Simulation summary

* Lu4Rh7Ge6 (space group Im-3m), neutral Rh vacancy (6-fold site), 34-atom cell, from the pure elements: DFT-HSE06 (remark: doubtful: it includes the strain energy of another functional's geometry) formation energy 4.2 eV
* CoC6N6H3 (space group P-31m), neutral H vacancy, 32-atom cell, from the pure elements: DFT-PBEsol formation energy 3.8 eV
* InGa6AsSb6 (space group Cm), neutral Ga vacancy (site 2 of 6), 42-atom cell, from the pure elements: PBEsol+D3(BJ) (remark: doubtful: it includes the strain energy of another functional's geometry) formation energy 2.5 eV
* V₃Pd₅ (space group Cmmm, #65), neutral Pd vacancy (site 3 of 3), 32-atom cell, V-rich: DFT-PBEsol formation energy 2.0 eV
* Ge₃Si₂C (space group P3m1, #156), neutral Ge vacancy (next to 3 Ge and 1 Si), 24-atom cell, from the pure elements: DFT-r2SCAN formation energy 1.7 eV
* Cd₅ZnSe₄Te₂ (space group Cm, #8), neutral Cd vacancy (site 4 of 5), 36-atom cell, from the pure elements: DFT-r2SCAN formation energy 3.4 eV
* PuTe₂ (space group P4/nmm, #129), neutral Te vacancy (5-fold site), 24-atom cell, Te-rich: DFT-PBEsol formation energy 2.7 eV
* RhPt2Ga2 (space group P-3m1), neutral Rh-on-Ga antisite, 45-atom cell, from the pure elements: r2SCAN+SOC formation energy 3.0 eV
* RuAuZn₂ (space group P4/mmm, #123), neutral Au vacancy, 32-atom cell, from the pure elements: r2SCAN+SOC (remark: doubtful: it includes the strain energy of another functional's geometry) formation energy 1.3 eV
* RbLaTl2I6 (space group R3), neutral La-on-Tl antisite (site 1 of 2), 30-atom cell, from the pure elements: DFT-HSE06 (remark: doubtful: it includes the strain energy of another functional's geometry) formation energy -0.2 eV
* Pd₅Al₂ (space group P1̄, #2), neutral Pd vacancy (13-fold site), 28-atom cell, Al-rich: DFT-r2SCAN formation energy 0.7 eV
* TiPt₄Se₁₀ (space group P3̄m1, #164), neutral Pt vacancy (site 1 of 2), 45-atom cell, from the pure elements: rVV10 formation energy 2.7 eV
* ordered Sn₀.₃₁₂₅Ge₀.₁₂₅Si₀.₅₆₂₅ (space group P1, #1), neutral Sn vacancy (site 5 of 5), 32-atom cell, from the pure elements: DFT-r2SCAN formation energy 1.1 eV
* Ba₃MgO (space group Pm3̄m, #221), neutral Mg vacancy, 40-atom cell, from the pure elements: DFT-r2SCAN (remark: doubtful: it includes the strain energy of another functional's geometry) formation energy 0.7 eV
* HfNi₃Ge₂ (space group P6₃/mmc, #194), neutral Hf vacancy, 36-atom cell, from the pure elements: DFT-r2SCAN formation energy 3.1 eV
* anti-Th3P4-type Yb₄As₃, neutral Yb vacancy, 28-atom cell, As-rich: PET-OMat-S (machine-learned potential) formation energy -1.4 eV
* Hf₆C₃N₂O (space group P1̄, #2), neutral C vacancy (site 2 of 2), 36-atom cell, from the pure elements: PET-OMat-S (machine-learned potential) formation energy 2.3 eV
* Zr₂Sn₂S₃Se₅ (space group P3m1, #156), neutral Sn on the S site (site 3 of 3), 36-atom cell, from the pure elements: DFT (LDA) (remark: doubtful: it includes the strain energy of another functional's geometry) formation energy 3.7 eV
* TaMoCN (space group P3m1, #156), neutral N self-interstitial, 32-atom cell, from the pure elements: DFT-r2SCAN formation energy 3.8 eV
* PtPd₁₄Cu (space group Amm2, #38), neutral Pt on the Pd site (site 1 of 7), 48-atom cell, from the pure elements: MACE-MPA-0 (machine-learned potential) formation energy -0.1 eV
* ScIn₂N₃ (space group P3m1, #156), neutral Sc on the In site (site 1 of 2), 24-atom cell, from the pure elements: DFT-HSE06 formation energy -3.7 eV
* Sr₂Pt₄NiGe₃ (space group P4̄m2, #115), neutral Ni on the Pt site (site 3 of 3), 30-atom cell, from the pure elements: DFT-HSE06 (remark: doubtful: it includes the strain energy of another functional's geometry) formation energy 1.1 eV
* Y4Pd3Ge (space group Pmm2), neutral Y vacancy (next to 4 Ge and 3 Pd), 32-atom cell, from the pure elements: r2SCAN+SOC (remark: doubtful: it includes the strain energy of another functional's geometry) formation energy 3.4 eV
* ordered Sr₀.₂₅Ca₀.₇₅Au (space group P4/mmm, #123), neutral Ca vacancy (site 2 of 3), 32-atom cell, from the pure elements: DFT-r2SCAN formation energy 1.5 eV
* Ba4CaInAl5 (space group P-6m2), neutral In-on-Ca antisite, 44-atom cell, from the pure elements: DFT-r2SCAN formation energy 0.5 eV
* Cd₄SSe₂Te (space group Pma2, #28), neutral S on the Se site (site 1 of 2), 32-atom cell, from the pure elements: PET-OMAD-S (machine-learned potential) formation energy -0.1 eV
* CuGa₄AlO₈ (space group F4̄3m, #216), neutral Al on the Ga site, 28-atom cell, from the pure elements: DFT-HSE06 (remark: doubtful: it includes the strain energy of another functional's geometry) formation energy -3.0 eV
* Sc₂MoGa₅ (space group I4mm, #107), neutral Mo on the Ga site (10-fold site), 32-atom cell, from the pure elements: N12 (remark: doubtful: it includes the strain energy of another functional's geometry) formation energy 0.9 eV
* Mo₃Ni₂N (space group P4₁32, #213), neutral H in an interstitial position, 24-atom cell, from the pure elements: DFT-r2SCAN formation energy 0.2 eV
* Pt₂CuAl (space group Pmmm, #47), neutral Pt vacancy, 32-atom cell, from the pure elements: PET-OMAD-S (machine-learned potential) formation energy 2.0 eV
* Hf₅ZrC₄N₂ (space group P3m1, #156), neutral C vacancy (site 3 of 4), 48-atom cell, from the pure elements: SCAN+rVV10 (remark: doubtful: it includes the strain energy of another functional's geometry) formation energy 2.0 eV
* CaAg₄P₂ (space group P4₂/mnm, #136), neutral Ag on the Ca site, 28-atom cell, from the pure elements: PET-MAD-S 1.6 (machine-learned potential) formation energy 4.0 eV